We ran optB88-vdW on F substituting for B in NiB (space group Cmcm) (1 in 12) and found that its near-Fermi-level density of states (DOS, window half-width ≈ 0.4 eV) is 0.370 states/eV per atom.
When a N_O center in RbGdO2 (space group R-3m) (1 in every 14 substituted) is calculated with DD-RSH-CAM, the computed electronic gap between occupied and empty levels is 3.767 eV, the total spin magnetic moment of the cell is 50 μB and the largest single-site spin moment (m_max) is 7.000 μB.